Simulation summary

B2GP-PLYP-D3(BJ)//ωB97X-D3(BJ) predicts that gaseous Mg(NH2)2 (name: diamidomagnesium) (remark: not checked against measurements) has a VIE of 8.63 eV, a first adiabatic ionization energy of 8.51 eV, an adiabatic electron affinity (EA_a) of 0.16 eV and a vertical detachment energy of the anion of 0.71 eV.

PBE0-D3(BJ)//ωB97X-D3(BJ) gives gaseous GeH3F (name: fluorogermane) a VIE of 12.20 eV.

ωB97M-V//ωB97X-D3(BJ) predicts that gaseous α-terpinene (name: 1-isopropyl-4-methyl-1,3-cyclohexadiene) has a VIE of 7.53 eV and a first adiabatic ionization energy of 7.26 eV.

ωB97M-V//ωB97X-D3(BJ) predicts that gaseous Mo(NtBu)Cl (name: (tert-butylimido)chloromolybdenum) (remark: not checked against measurements) has a VIE of 7.78 eV, a first adiabatic ionization energy of 7.33 eV, a VEA of 1.27 eV, an adiabatic electron affinity (EA_a) of 1.38 eV and a vertical detachment energy of the anion of 1.42 eV.

ωB97M-V//ωB97X-D3(BJ) predicts that gaseous Sn(OtBu)3 (name: tris(tert-butoxo)tin) (remark: not checked against measurements) has a VIE of 7.91 eV, a first adiabatic ionization energy of 6.87 eV, a VEA of 2.15 eV, an adiabatic electron affinity (EA_a) of 3.01 eV and a vertical detachment energy of the anion of 3.49 eV.

B2GP-PLYP-D3(BJ)//ωB97X-D3(BJ) predicts that gaseous Zn(dmae)2 (name: bis(2-dimethylaminoethoxo)zinc) (remark: not checked against measurements) has a VIE of 8.28 eV and an IE_ad (rearranged cation structure) of 7.38 eV.

ωB97M-V//ωB97X-D3(BJ) gives gaseous Mo(NH2)4 (name: tetraamidomolybdenum) (remark: not checked against measurements) a VIE of 6.10 eV and a first adiabatic ionization energy of 5.96 eV.

B2GP-PLYP-D3(BJ)//ωB97X-D3(BJ) gives gaseous Sb(OMe) (name: methoxoantimony) (remark: not checked against measurements) a VIE of 7.79 eV, a first adiabatic ionization energy of 7.63 eV, a VEA of 0.96 eV, an adiabatic electron affinity (EA_a) of 1.08 eV and a vertical detachment energy of the anion of 1.12 eV.

CCSD(T)//ωB97X-D3(BJ) gives gaseous BF3(OMe2) (name: (dimethyl ether)trifluoroboron) (remark: not checked against measurements) a VIE of 12.39 eV, a first adiabatic ionization energy (cation fragmented but still loosely held together) of 10.36 eV, an EA_ad (anion is a loosely bound fragment complex) of 0.95 eV and a VDE of the anion (dissociated into weakly bound fragments) of 5.57 eV.

B2GP-PLYP-D3(BJ)//ωB97X-D3(BJ) gives gaseous CoS (name: cobalt monosulfide) (remark: not checked against measurements) a VIE of 7.84 eV, a first adiabatic ionization energy of 7.84 eV and a VEA of 1.66 eV.

CCSD(T)//ωB97X-D3(BJ) predicts that gaseous WO3 (name: tungsten trioxide) (remark: not checked against measurements) has a VIE of 11.40 eV, a first adiabatic ionization energy of 11.07 eV, a VEA of 3.19 eV, an adiabatic electron affinity (EA_a) of 3.44 eV and a vertical detachment energy of the anion of 3.79 eV.

B2GP-PLYP-D3(BJ)//ωB97X-D3(BJ) predicts that gaseous MoF(OH) (name: fluoro(hydroxo)molybdenum) (remark: not checked against measurements) has a VIE of 8.30 eV and a first adiabatic ionization energy of 7.80 eV.

B2GP-PLYP-D3(BJ)//ωB97X-D3(BJ) predicts that gaseous InH2I (name: dihydridoiodoindium) (remark: not checked against measurements) has a VIE of 9.35 eV, a first adiabatic ionization energy of 8.91 eV and an adiabatic electron affinity (EA_a) of 1.14 eV.

B2GP-PLYP-D3(BJ)//ωB97X-D3(BJ) gives gaseous BMe2(NCO) (name: (isocyanato)dimethylborane) (remark: not checked against measurements) a VIE of 10.53 eV and a first adiabatic ionization energy of 9.91 eV.

ωB97M-V//ωB97X-D3(BJ) gives gaseous Zn(OtBu)2 (name: bis(tert-butoxo)zinc) (remark: not checked against measurements) a VIE of 9.34 eV, a first adiabatic ionization energy of 8.92 eV, an adiabatic electron affinity (EA_a) of 0.44 eV and a vertical detachment energy of the anion of 1.72 eV.

ωB97M-V//ωB97X-D3(BJ) gives gaseous YH2 (name: yttrium dihydride) (remark: not checked against measurements) a VIE of 6.21 eV, a first adiabatic ionization energy of 6.14 eV, a VEA of 0.76 eV, an adiabatic electron affinity (EA_a) of 0.82 eV and a vertical detachment energy of the anion of 0.84 eV.

ωB97M-V//ωB97X-D3(BJ) gives gaseous Ru(chd)(CO)2 (name: dicarbonyl(1,3-cyclohexadiene)ruthenium) (remark: not checked against measurements) a VIE of 7.84 eV, a first adiabatic ionization energy of 6.70 eV, a VEA of 0.84 eV, an adiabatic electron affinity (EA_a) of 1.12 eV and a vertical detachment energy of the anion of 1.40 eV.

r2SCAN-D4//ωB97X-D3(BJ) gives gaseous BClI (name: chloroiodoboron) (remark: not checked against measurements) a VIE of 8.34 eV, a VEA of 0.61 eV, an adiabatic electron affinity (EA_a) of 1.45 eV and a vertical detachment energy of the anion of 2.28 eV.

ωB97M-V//ωB97X-D3(BJ) predicts that gaseous GeHCl2 (name: dichlorogermyl radical) (remark: not checked against measurements) has a VIE of 9.27 eV, a first adiabatic ionization energy of 8.16 eV, a VEA of 2.14 eV, an adiabatic electron affinity (EA_a) of 3.05 eV and a vertical detachment energy of the anion of 3.63 eV.

ωB97M-V//ωB97X-D3(BJ) gives gaseous TaF5(CO) (name: carbonylpentafluorotantalum) (remark: not checked against measurements; probably too low, as the hole spreads too widely) a VIE of 14.39 eV.

B2GP-PLYP-D3(BJ)//ωB97X-D3(BJ) predicts that gaseous CF3CHFCHF2 (name: 1,1,1,2,3,3-hexafluoropropane) has a VIE of 13.03 eV and a first adiabatic ionization energy of 11.84 eV.

ωB97M-V//ωB97X-D3(BJ) predicts that gaseous InCl2(OtBu) (name: (tert-butoxo)dichloroindium) (remark: not checked against measurements) has a VIE of 10.02 eV, a VEA of 0.68 eV, an adiabatic electron affinity (EA_a) of 2.07 eV and a vertical detachment energy of the anion of 3.29 eV.

PBE0-D3(BJ)//ωB97X-D3(BJ) gives gaseous Mo(NCMe) (name: (acetonitrile)molybdenum) (remark: not checked against measurements) a VIE of 7.17 eV, an IE_ad (rearranged cation structure) of 5.65 eV and a VEA of 0.48 eV.

r2SCAN-D4//ωB97X-D3(BJ) gives gaseous GeFI (name: fluoroiodogermylene) (remark: this method's mean absolute error is over its lab check's limit) a VIE of 9.67 eV.